Ti₃Ta₂VN₆ (space group Amm2, No. 38) by GGA-PBE → DOS within ~0.4 eV of E_F 0.461 states/eV per atom
Mn₃S₂Se (space group I4̄m2, No. 119), magnetic ordering: ferromagnetic by GGA-PBEsol (remark: doubtful) → DOS within ~0.4 eV of E_F 0.546 states/eV per atom, spin polarisation of the electronic states near the Fermi level -21.75 %
Sn₄S₅SeTe₂ (space group Cm, No. 8), +4.5% equibiaxial strain in (010), other strain components zero by GGA-PBE (remark: doubtful: the average over energy may be far from the value at the Fermi level itself, and can even change the other way) → DOS within ~0.4 eV of E_F 0.204 states/eV per atom
ZrNb₄VN₆ (space group P3m1, No. 156), at 8 GPa by LDA → DOS within ~0.4 eV of E_F 0.522 states/eV per atom
CoNiO₂ (space group P2/m, No. 10), biaxial ε_∥ = +1.6%, (100) plane by AM05 (remark: doubtful) → DOS within ~0.4 eV of E_F 1.068 states/eV per atom
Sn5SbAs6 (space group Cm), -0.5% biaxial strain in the (100) plane by vdW-DF-cx → DOS within ~0.4 eV of E_F 0.398 states/eV per atom
TaNb₂Ru₉ (space group P4/mmm, No. 123), under uniaxial strain of -2.4% in the [110] direction, other dimensions fixed by GGA-PBE → DOS within ~0.4 eV of E_F 1.087 states/eV per atom, E_strained − E_unstrained 14.09 meV/atom, axial stress under uniaxial loading (tensile positive) -12.76 GPa
BiPd (space group Cmc21), -1.6% biaxial strain in the (100) plane by GGA-PBEsol → DOS within ~0.4 eV of E_F 0.447 states/eV per atom, E_strained − E_unstrained 2.735 meV/atom, mean in-plane normal stress in the tension-positive convention -1.298 GPa
W₂MoO₉ (space group P4/mmm, No. 123), at 2 GPa by GGA-PBEsol → DOS within ~0.4 eV of E_F 0.220 states/eV per atom
Ba₄SbNbS₈ (space group C2/m, No. 12), under uniaxial strain of +2.4% in the [010] direction, other dimensions fixed by GGA-PBE → DOS within ~0.4 eV of E_F 0.180 states/eV per atom, axial stress under uniaxial loading (tensile positive) 1.878 GPa
chromite (FeCr₂O₄), biaxial ε_∥ = -2%, (001) plane by GGA-PBEsol (remark: doubtful) → DOS within ~0.4 eV of E_F 0.455 states/eV per atom, spin polarisation of the electronic states near the Fermi level 83.14 %
InB7N8 (space group Pmm2) by LDA → DOS within ~0.4 eV of E_F 0.042 states/eV per atom
Ru₃IrO₈ (space group C2/m, No. 12), biaxial ε_∥ = -1.5%, (001) plane by BLYP → DOS within ~0.4 eV of E_F 0.609 states/eV per atom, E_strained − E_unstrained 4.594 meV/atom, mean in-plane normal stress in the tension-positive convention -4.381 GPa
W2Mo2GeSi7 (space group P4mm), -2.4% biaxial strain in the (001) plane by GGA-PBE → DOS within ~0.4 eV of E_F 0.158 states/eV per atom, E_strained − E_unstrained 24.68 meV/atom, mean in-plane normal stress in the tension-positive convention -12.22 GPa
W₂HfVS₈ (space group Pmm2, No. 25) by vdW-DF-cx → DOS within ~0.4 eV of E_F 0.472 states/eV per atom
Hf₃VS₈ (space group P2/m, No. 10) by LDA → DOS within ~0.4 eV of E_F 0.321 states/eV per atom, spin polarisation of the electronic states near the Fermi level 61.62 %, largest local spin magnetic moment μ_spin 0.972 μB